Task: estimate the HISS result for complex of one oxygen vacancy and 2 fluorine atoms near the m-HfO<sub>2</sub>(001)/a-SiO<sub>2</sub> interface (1.5 Å inside the m-HfO<sub>2</sub> layer, measured from interface 1) (remark: one site in one model; the same calculation in HSE06 missed its lab check).
Answer: Fermi level above the monoclinic HfO<sub>2</sub> VBM at which charge states 0 and -1 have equal formation energy 6.30 eV